Computed values

ScAl7N8 (Cm), Hf on Sc's site, an ordered alloy
functional: DD-RSH-CAM
distance from the Hf atom to its nearest neighbour, N (charge +1): 2.01 Å
displacement of the Hf atom from the lattice site (charge +1): 0.01 Å
distance from the Hf atom to its nearest neighbour, N (charge 0): 2.02 Å
displacement of the Hf atom from the lattice site (charge 0): 0.12 Å
distance from the Hf atom to its nearest neighbour, N (charge -1): 2.02 Å
displacement of the Hf atom from the lattice site (charge -1): 0.19 Å

gas-phase dissociative electron attachment e⁻ + tmeda → (CH3)2NCH2CH2N(CH2)CH3⁻ + H, parent molecule: tetramethylethylenediamine
functional: B2GP-PLYP-D3(BJ)//ωB97X-D3(BJ)
remark: not checked against measurements
thermochemical threshold energy at 0 K: 4.00 eV

single W atom on freestanding 1H-phase MoS2 monolayer with both S atoms removed from each of two neighbouring columns, adsorption configuration, supercell of 77 atoms excluding the adatom
functional: r2SCAN+rVV10
highest filled level relative to the vacuum (on the atom's side): -5.50 eV
lowest empty level relative to the vacuum (on the atom's side): -4.74 eV

bare m-WO3(001) surface, ordered monolayer of the phosphonic acid C12H11O3P (R-PO(OH)2 → RPO3H* + H*, R = biphenyl-4-yl, H* on a surface anion), packing density 3.69 molecules/nm², 2 per supercell
functional: BEEF-vdW on rev-vdW-DF2 geometries
remark: not checked against measurements; protons moved, so the layer isn't quite the equation's product
reaction energy per molecule (from the uncoated surface and the gas, negative if favourable): -1.85 eV

CHC(C)O/Mo(110)
functional: RPBE//rev-vdW-DF2
remark: the same calculation in rev-vdW-DF2 missed its lab check
formation energy (against CH4(g), H2O(g) and H2(g)): 4.29 eV

amorphous Si3N4 with 4.3 NH2 and 4.3 NH per nm², reaction [C2H3O2]* + HfI4 → I* + [C2H3O2]HfI3 at a full inhibitor layer of acetic acid (bound by AcOH + NH2* → C2H3O2* + NH3; 4.3 per nm²), 1.16 nm² cell
functional: r2SCAN+rVV10
remark: not checked against measurements; its edge-sharing tetrahedra may be unusually reactive; one patch of a glass that a learned potential made; the slab has a lower form
transition-state energy (relative to the separated reactants): 1.49 eV
activation barrier (from the adsorbed state): 2.90 eV
reaction energy (from the separated reactants to the adsorbed products): 0.24 eV
reaction energy (from the separated reactants to the separated products): 0.31 eV

the gas-phase ion-pair formation e⁻ + SnMe3(OAc) → SnMe3⁺ + OAc⁻ + e⁻
functional: r2SCAN-D4//ωB97X-D3(BJ)
remark: not checked against measurements
thermochemical threshold energy at 0 K: 7.30 eV

amorphous In-Ga-Zn oxide (In:Ga:Zn = 1:1:4), O atom (bonded to 1 In and 3 Zn; 3.64 Å from the defect) at interstitial H (charge +1; as a hydroxyl; nearest metals Zn at 2.3 Å, Ga at 2.4 Å, Ga at 2.7 Å, Zn at 2.8 Å and Zn at 3.2 Å)
functional: LAK on r2SCAN geometries
remark: such values missed their lab check; a learned potential made the glass; includes a lasting rearrangement of the glass
quadrupole coupling C_Q of ¹⁷O: 2.13 MHz

reaction Al(C2H5)3* → Al(C2H5)2* + C2H5* on Al/Ni-terminated NiAl(110) precovered with 6.4 Cl per nm², surface cell area 0.94 nm²
functional: r2SCAN+rVV10//rev-vdW-DF2
remark: the same calculation in rev-vdW-DF2 missed its lab check on clean surfaces' barriers; the layer rearranges into a higher form than its reference, and a lower one may exist; the search may have missed a lower arrangement of the layer
energy of the transition state relative to the gas-phase reactant: -0.80 eV

fluorite calcium fluoride, (F_i + H_i) complex, charge 0, atom: F with 1 H at 1.00 Å, 8 F at 2.32 to 2.47 Å and 5 Ca at 2.63 to 2.85 Å, part of the defect
functional: r2SCAN ΔSCF
remark: such values missed their lab check, which had only other elements
core-level F 1s binding-energy shift (relative to the perfect crystal): 1.92 eV
initial-state part of the F 1s shift (relative to the perfect crystal): 1.47 eV
final-state (screening) part of the F 1s shift (relative to the perfect crystal): 0.45 eV

bare Ir(111), surface Ir atom (bonded to 9 Ir, and to O of the adsorbate; 0.1 Å above the adsorbate-free surface's top heavy atom) beside the adsorbed product of the step MoO2Cl* → MoO2* + Cl* (earlier: MoO2Cl2 dissociates at its bond to Cl), coverage 0.98 per nm²
functional: r2SCAN on r2SCAN+rVV10 geometries
remark: the product may have lower forms
Bader charge of Ir (ground state): 0.16 e
Bader charge of Ir (with the core hole, counting its charge): -0.01 e

2×1-reconstructed Ge(100) with each dimer atom terminated by one H, reaction Ge-H* + HfCl4 → Ge-Cl* + HfHCl3 (ligand's swap with surface hydrogen), 1.28 nm² surface cell
functional: transition-state theory on r2SCAN+rVV10
remark: not checked against measurements; the products lie above the transition state
log10 of the rate of crossing the barrier in s⁻¹ (from the gas at 1 Torr, per free site, 100 °C): -9.1
log10 of the rate of crossing the barrier in s⁻¹ (from the gas at 1 Torr, per free site, 200 °C): -7.0
log10 of the rate of crossing the barrier in s⁻¹ (from the gas at 1 Torr, per free site, 300 °C): -5.6
log10 of the rate of crossing the barrier in s⁻¹ (from the gas at 1 Torr, per free site, 400 °C): -4.6
log10 of the rate constant of crossing the barrier in s⁻¹ (from the adsorbed state, 100 °C): -4.2
log10 of the rate constant of crossing the barrier in s⁻¹ (from the adsorbed state, 200 °C): -0.7

zinc-blende-type AlN alloyed with Er at a cation fraction of 33.3%, zero external stress, random alloy modelled by one Al32Er16N48 SQS
functional: r2SCAN+rVV10
effective coordination number of Al: 4.0
mean bond length of Al: 1.920 Å
effective coordination number of Er: 4.0
mean bond length of Er: 2.205 Å
effective coordination number of N: 3.5
mean bond length of N: 1.966 Å

a (001) superlattice of rock-salt MgO and BeO, 7 and 1 cation planes in turn, stress-free, space group P21
functional: r2SCAN+rVV10
remark: not checked against measurements; functionals give different space groups
mean bond length of Mg: 2.090 Å
shortest bond of Mg: 1.990 Å
effective coordination number of Mg: 6
largest displacement of Mg from its ideal site: 0.14 Å
mean bond length of Be: 1.592 Å
shortest bond of Be: 1.556 Å

YNiGe (Pnma, orthorhombic), r2SCAN cell and atomic positions, with c > a > b
functional: PBEsol
ballistic conductance per area (across the (111) plane): 0.521 ×10¹⁵ S/m²

amorphous In-Ga-Zn oxide (In:Ga:Zn = 10:1:1), In atom (bonded to 6 O; 2.66 Å from the defect) at an O vacancy holding two H (charge +2; as one H on metal and a hydroxyl; the missing O was bonded to 3 In; nearest metals In at 1.8 Å, In at 2.3 Å, In at 2.3 Å, In at 3.2 Å and In at 3.6 Å)
functional: r²SCAN
remark: not checked against measurements; a learned potential made the glass; without the cell's charged background, about 0.2 eV higher per unit of positive charge; with the core hole its sign may differ
initial-state In 1s binding-energy shift (relative to its element's mean in the defect-free film): 0.07 eV
initial-state In 1s binding-energy shift (relative to the same atom without the defect): 0.14 eV